Calculated properties

DFT-LDA predicts that a neutral Cu interstitial in Sr2H3I (space group P-3m1) (24-atom cell) (remark: doubtful) has a net spin moment of the cell of 0.000 μB and a largest spin moment on one atom of 0.000 μB.
r²SCAN predicts that K substituting for Rb in vacancy-ordered double perovskite Rb2TeBr6 (space group Fm-3m) (1 in 8) has a substitution energy of 0.23 eV.
GGA-PBEsol predicts that the (11-20) surface of ScAlN2 (space group R-3m) (4.5 Å film) has a theoretical band gap of 0.18 eV.
GGA-PBEsol gives a P atom occupying a Se lattice site in CdHgSSe (space group P3m1, No. 156) (1 in every 9 substituted) a substitution energy of 1.79 eV.
r²SCAN predicts that the neutral In vacancy (next to 6 Te) in tetraindium tritelluride (space group R-3m, No. 166) (calculated in a cell of 28 atoms) has a mean outward shift of the defect site's first shell of neighbours of 0.018 Å and a largest shift of a host atom of 0.196 Å.
PET-MAD-S 1.6+D3(BJ) (machine-learned potential) gives Bi3SbSe3Te3 (space group Cm, No. 8) a shear modulus (Hill average) of 17.75 GPa, a Young's modulus (Hill average) of 44.93 GPa, a highest zone-centre vibration of the computed cell of 178.2 cm⁻¹, an energy of mixing from Sb4Se3Te3 and Bi4Se3Te3 in the C2/m structure of -2.005 meV/atom and a Poisson's ratio (Hill average) of 0.266.
revPBE+D3 gives the neutral Ga vacancy (site 1 of 2) in InGa2N3 (space group P63mc, No. 186) (calculated in a cell of 36 atoms) (remark: doubtful: the moment doesn't fit the electron count, so bands are partly filled on this k-mesh) a net spin moment of the cell of 2.695 μB and a largest spin moment on one atom of 0.649 μB.
GGA-PBE predicts that the neutral C vacancy in Sn2CGe (space group P-4m2, No. 115) (32-atom supercell, referenced to the pure elements) has a formation energy of -1.84 eV.
MACE-MPA-0 (machine-learned potential) gives Se substituting for C in Ti2CN (space group P4/mmm) (1 in 8) a substitution energy of 2.73 eV.
r²SCAN predicts that CaMgSnPBr3 (space group Pmmm, No. 47) has a density of 3.880 g/cm³, a mean distance to the nearest neighbour of 2.853 Å, a lattice constant a of 5.692 Å, a lattice constant b of 5.784 Å, a lattice constant c of 5.898 Å and a mean distance from Mg to its 6 nearest neighbours of 2.896 Å.
MACE-MPA-0 (machine-learned potential) predicts that NaLiSr6Ir2O12 (space group R32, No. 155) has a formation energy of -2.25 eV/atom.
DFT-LDA predicts that a nanosheet of SnSb2Se2Te2 (space group R3m, No. 160) (2-layer slab) (remark: doubtful) has a work function of 4.36 eV.
PBE+D3(BJ) predicts that a nanosheet of In3GaSe4 (space group Cm, No. 8) (1 layer thick) has a theoretical band gap of 1.59 eV.
DFT-LDA predicts that a (010) slab of TiVCo2Si2 (space group P21/m, No. 11) (5.4 Å thick film) has a density of states within about 0.2 eV of the Fermi level of 1.234 states/eV per atom.
GGA-PBE gives a Si atom occupying a Sb lattice site (next to 3 Ga and 1 In) in GaInSb2 (space group P3m1, No. 156) (Si doping level: 25%) a theoretical gap between filled and empty levels of 0.000 eV.
RPBE predicts that silver(I) carbonate (space group P63/mmc, No. 194) has a theoretical band gap of 0.88 eV. Experiment gives Ag2CO3 (monoclinic, P21/m) a band gap of 2.5 eV.